DFT results

* Mg2Zn2SSe3 (Cm): DFT-PBEsol mean atomic volume 23.4 Å³/atom